formula; system; functional; remark; result
(111)-oriented SrTiO3/LaAlO3 perovskite superlattice; 2 and 2 cation planes in turn, stress-free, space group P1, pseudocubic axes a ≤ b ≤ c, single domain at 0 K and fixed strain; LDA; "the same calculation in r2SCAN+rVV10 missed its lab check; functionals give different space groups; the cell is polar, so this may be a frozen ferroelectric's response; omits the quantum motion that keeps real SrTiO3 non-polar"; "Tr(ε_static)/3 41.1; static permittivity ε⊥ perpendicular to the layers 41.5; εs along a 40.6; b-axis static k value 40.6; static permittivity parallel to the c axis 42.1"
polar orthorhombic (Pca21) HfO2 with Y on 12.5% of the cation sites and F on 6.25% of the anion sites; fully relaxed, single Hf28Y4O60F4 SQS; HSE06; -; "average clamped static dielectric constant 20.0; long-axis (a) static dielectric constant, strain-clamped 18.1; clamped static relative permittivity along b 20.7; κ along the polar axis c (static, fixed strain) 21.1"
Hf0.5Zr0.5O2:Ba (6.25 cat%) in the monoclinic P21/c phase with compensating V_O on 3.12% of sites; coherent with the (111) plane of the polar phase at +2% biaxial strain, in its own most stable orientation, one SQS supercell (Hf15Zr15Ba2O62); r2SCAN; not checked against measurements; "average clamped static dielectric constant 20.3; out-of-plane static permittivity at fixed strain, long axis about 55° and twofold axis about 55° from the film normal, with the normal inside the obtuse monoclinic angle 21.4; ε∞ (mean) 4.77; smallest principal static relative permittivity, strain-clamped 16.9; intermediate principal static dielectric constant (strain-clamped) 21.6; greatest principal value of the static relative permittivity tensor at zero strain change 22.4"
tetragonal (P42/nmc) HfO2 with Be on 9.38% of the cation sites and compensating vacancies on 4.69% of the O sites; stress-free, one quasi-random Hf29Be3O61 cell; r²SCAN+rVV10; "this method missed its lab check; the tetragonal cell is distorted, and is tetragonal only on average"; "average clamped static dielectric constant 28.1; smallest principal static relative permittivity, strain-clamped 19.4; intermediate principal static dielectric constant (strain-clamped) 24.4; greatest principal value of the static relative permittivity tensor at zero strain change 40.5"
polar o-phase of HfO2 (Pca2₁); (101) epitaxial film, in-plane biaxial strain +2%; r²SCAN+rVV10; not checked against measurements; "average clamped static dielectric constant 23.1; static dielectric constant normal to the film at fixed strain 20.4; ε∞ (mean) 4.73; long-axis (a) static dielectric constant, strain-clamped 19.6; clamped static relative permittivity along b 26.3; κ along the polar axis c (static, fixed strain) 23.4"
tin-doped tetragonal-phase ZrO2 (P42/nmc), doping level 18.8% of cation sites; fully relaxed, single Zr26Sn6O64 SQS; HSE06; "the same calculation in r2SCAN+rVV10 missed its lab check; the tetragonal cell is distorted, and is tetragonal only on average"; "average clamped static dielectric constant 60.3; smallest principal static relative permittivity, strain-clamped 18.1; intermediate principal static dielectric constant (strain-clamped) 70.9; greatest principal value of the static relative permittivity tensor at zero strain change 91.8"
perovskite SrTiO3 with 1 Y for Ti and 1 F for O in 4 formula units; lowest arrangement found, stress-free, space group P1, pseudocubic axes a ≤ b ≤ c, single domain at 0 K and fixed strain; r²SCAN+rVV10 with PBEsol's Born charges and ε∞; "this method missed its lab check; the cell is polar, so this may be a frozen ferroelectric's response; omits the quantum motion that keeps real SrTiO3 non-polar"; "Tr(ε_static)/3 59.8; εs along a 116; b-axis static k value 36.2; static permittivity parallel to the c axis 26.9"
P42/nmc-phase ZrO2 whose cation sites are 12.5% La and whose O sites are 3.12% vacant, the vacancies compensating the dopant; coherent with the (001) plane of the polar phase at -2% biaxial strain, in its own most stable orientation, one SQS supercell (Zr28La4O62); r²SCAN+rVV10; "this method missed its lab check; the tetragonal cell is distorted, and is tetragonal only on average"; "average clamped static dielectric constant 36.1; zero-frequency relative permittivity along the film normal at constant strain, with the tetrad axis parallel to the normal 23.3; smallest principal static relative permittivity, strain-clamped 22.9; intermediate principal static dielectric constant (strain-clamped) 35.4; greatest principal value of the static relative permittivity tensor at zero strain change 50.1"
HfO2:Ba (6.25 cat%) in the monoclinic P21/c phase with compensating V_O on 3.12% of sites; fully relaxed, single Hf30Ba2O62 SQS; PBEsol; -; "average clamped static dielectric constant 19.3; smallest principal static relative permittivity, strain-clamped 16.4; intermediate principal static dielectric constant (strain-clamped) 19.3; greatest principal value of the static relative permittivity tensor at zero strain change 22.2"
Y+Nb co-substituted ZrO2 with the tetragonal P42/nmc structure (cation-site fractions: 6.25% Y, 6.25% Nb); coherent with the (001) plane of the polar phase at -2% biaxial strain, in its own most stable orientation, one SQS supercell (Zr28Y2Nb2O64); PBEsol; the same calculation in r2SCAN+rVV10 missed its lab check; "average clamped static dielectric constant 40.8; zero-frequency relative permittivity along the film normal at constant strain, with the tetrad axis parallel to the normal 23.1; smallest principal static relative permittivity, strain-clamped 23.1; intermediate principal static dielectric constant (strain-clamped) 47.6; greatest principal value of the static relative permittivity tensor at zero strain change 51.7"
tetragonal (P42/nmc) HfO2 with Y on 12.5% of the cation sites and compensating vacancies on 3.12% of the O sites, with the dopants filling adjacent cation planes in turn, normal to the polar phase's a axis; stress-free, Hf28Y4O62 cell; r2SCAN; "the same calculation in r2SCAN+rVV10 missed its lab check; the tetragonal cell is distorted, and is tetragonal only on average"; "average clamped static dielectric constant 29.9; smallest principal static relative permittivity, strain-clamped 22.0; intermediate principal static dielectric constant (strain-clamped) 29.8; greatest principal value of the static relative permittivity tensor at zero strain change 37.9"
polar orthorhombic (Pca21) ZrO2 with Y on 6.25% of the cation sites and compensating vacancies on 1.56% of the O sites; (111) film at +2% biaxial strain, one quasi-random Zr30Y2O63 cell; PBEsol; not checked against measurements; "average clamped static dielectric constant 30.8; static dielectric constant normal to the film at fixed strain 29.7; ε∞ (mean) 5.40; long-axis (a) static dielectric constant, strain-clamped 23.8; clamped static relative permittivity along b 32.2; κ along the polar axis c (static, fixed strain) 36.3"